Simulation summary

* bare TiN(100), bis(cyclopentadienyl)ruthenium adsorbed on a full inhibitor layer of butylphosphonic acid (bound by BuPO3H2 → PC4H10O3* + ½ H2; 5.6 per nm²), less one molecule per cell,, 1.78 nm² cell: rev-vdW-DF2//r²SCAN+rVV10 (remark: not checked against measurements) molecular adsorption energy (negative if bound) -0.55 eV
* a-HfO2 with a surface OH coverage of 6.7 per nm², pyridine adsorbed, slab cell with a surface area of 1.19 nm²: r²SCAN+rVV10 (remark: not checked against measurements; one patch of a glass that a learned potential made) molecular adsorption energy (negative if bound) -1.37 eV
* bare C54-TiSi2(001), Mo(C6H6)2 adsorbed, 1.57 nm² cell: RPBE//r²SCAN+rVV10 (remark: not checked against measurements; a lower, reacted state exists; a structure isn't fully relaxed; the slab has a lower form) molecular adsorption energy (negative if bound) 0.23 eV
* a-SiO2 with a surface OH coverage of 4.1 per nm², (1,3-cyclohexadiene)(p-cymene)ruthenium adsorbed on a full inhibitor layer of bis(dimethylamino)dimethylsilane (bound by SiMe2(NMe2)2 + H* → SiC4H12N* + C2H7N; 2.1 per nm²), less one molecule per cell,, slab cell with a surface area of 1.45 nm²: r²SCAN+rVV10 (remark: not checked against measurements; one patch of a glass that a learned potential made; the reference layer relaxed to a lower form; the slab has a lower form) molecular adsorption energy (negative if bound) -0.95 eV
* bare tungsten(110), AlCl3 adsorbed on a full inhibitor layer of aniline (bound by aniline → C6H6N* + ½ H2; 2.0 per nm²), slab cell with a surface area of 1.48 nm²: r²SCAN+rVV10 (remark: not checked against measurements) molecular adsorption energy (negative if bound) -2.78 eV
* β-Si3N4(0001) with 6.0 OH/nm² and 6.0 NH/nm², tricarbonyl(cycloheptatriene)molybdenum adsorbed, slab cell with a surface area of 1.50 nm²: ωB97M-V//r²SCAN+rVV10 (remark: not checked against measurements; the slab has a lower form) molecular adsorption energy (negative if bound) -0.87 eV
* Cu(100), with half a layer of Cl in fourfold hollows (c(2×2)), (dimethylamino)trimethylsilane adsorbed, slab cell with a surface area of 1.01 nm²: RPBE//r²SCAN+rVV10 (remark: not checked against measurements) molecular adsorption energy (negative if bound) 0.35 eV
* a-Al2O3 with a surface OH coverage of 7.2 per nm², MoO2Cl2 adsorbed on a full inhibitor layer of hexafluoroacetylacetone (enol) (bound by Hhfac + OH* → C5HO2F6* + H2O; 2.7 per nm²), slab cell with a surface area of 1.11 nm²: r²SCAN+rVV10 (remark: not checked against measurements; one patch of a glass that a learned potential made; the slab has a lower form) molecular adsorption energy (negative if bound) -0.49 eV
* Si(100)-2×1:H, with a single H on every dimer atom, dimethylbis(methylcyclopentadienyl)hafnium adsorbed, slab cell with a surface area of 1.18 nm²: r²SCAN+rVV10 (remark: not checked against measurements; crowded by its periodic images) molecular adsorption energy (negative if bound) -0.57 eV
* bare ruthenium(0001), (1,3-cyclohexadiene)(p-cymene)ruthenium adsorbed on a full inhibitor layer of acetic acid (bound by AcOH → C2H3O2* + ½ H2; 7.6 per nm²), less one molecule per cell,, slab cell with a surface area of 1.57 nm²: r²SCAN+rVV10 (remark: not checked against measurements) molecular adsorption energy (negative if bound) -0.58 eV
* a-Ta2O5 with a surface OH coverage of 4.7 per nm², tricarbonyl(trimethylenemethane)ruthenium adsorbed on a full inhibitor layer of acetic acid (bound by AcOH + OH* → C2H3O2* + H2O; 3.9 per nm²), slab cell with a surface area of 1.27 nm²: rev-vdW-DF2//r²SCAN+rVV10 (remark: not checked against measurements; one patch of a glass that a learned potential made; the slab has a lower form) molecular adsorption energy (negative if bound) -0.65 eV
* hydroxylated m-ZrO2(-111) with 4.5 bridging OH/nm², tetrakis(dimethylamido)hafnium adsorbed on a full inhibitor layer of acetylacetone (enol) (bound by Hacac + OH* → C5H7O2* + H2O; 3.0 per nm²), slab cell with a surface area of 1.33 nm²: ωB97M-V//r²SCAN+rVV10 (remark: not checked against measurements) molecular adsorption energy (negative if bound) -0.69 eV